rev-vdW-DF2 predicts that the reaction Ta(N(CH3)2)(NH3)* → Ta(NH3)* + N(CH3)2* on N-terminated ε-TaN(10-11) has a breaking Ta-N bond distance at the TS of 2.94 Å, an imaginary frequency of the transition state (magnitude, rigid slab) of 93 cm⁻¹, a transition-state net Bader charge of the adsorbate of 0.59 e and a ΔE_ZPE‡ for the forward reaction of -0.02 eV.